Calculated properties

PBE0 predicts that tetragonal Sr₂SnTiO₆ (#87) has a calculated band-gap energy of 5.43 eV. DFT-LDA predicts that orthorhombic HfMoSi (#62) (+4.5% biaxial strain parallel to (001)) has a calculated band-gap energy of 0.00 eV. HSE06@PBE predicts that tetragonal HfZrSe₄ (#115) (remark: doubtful: the step to a band edge, which was taken from another method's bands, may not hold here) has a calculated band-gap energy of 0.95 eV. TPSS predicts that trigonal TiNbCN (#156) has a calculated band-gap energy of 0.00 eV. HSE06@PBE predicts that monoclinic Ge₂OF₂ (#12) has a calculated band-gap energy of 4.08 eV. HSE06@PBE gives monoclinic SnSi₃CGe₃ (#8) (-0.75% biaxial strain parallel to (001)) a calculated band-gap energy of 0.51 eV. GGA-PBEsol predicts that a sheet of GaTe (+0.5% biaxial strain in its plane) has a calculated band-gap energy of 1.47 eV. AM05 gives Si2CO6 (C222) (at 5 GPa) a calculated band-gap energy of 6.25 eV.